| Formula | Case | Theory | Remark | Initial-state O 1s binding-energy shift caused by the defect (one atom 2.9 Å from the defect's centre) [eV] | Initial-state In 3d binding-energy shift caused by the defect (one atom 2.9 Å from the defect's centre) [eV] | Initial-state In 3d binding-energy shift caused by the defect (one atom 3.1 Å from the defect's centre) [eV] | Initial-state Zn 2p binding-energy shift caused by the defect (one atom 3.3 Å from the defect's centre) [eV] | Initial-state O 1s binding-energy shift caused by the defect (one atom 3.5 Å from the defect's centre) [eV] | Initial-state In 3d binding-energy shift caused by the defect (one atom 3.5 Å from the defect's centre) [eV] |
|---|---|---|---|---|---|---|---|---|---|
| amorphous Al2O3 on amorphous InGaZn4O7 | N on O's site with added H (charge 0; 6.8 Å into the amorphous InGaZn4O7 from the interface; nearest its centre are H at 1.4 Å, N at 1.4 Å and O at 1.6 Å) in a stack | PBEsol on HSE06 geometries | atoms' shifts narrowly missed their lab check; one small model of the interface; includes a wider rearrangement of the stack | 0.30 | -0.34 | -0.18 | 0.10 | -0.09 | -0.18 |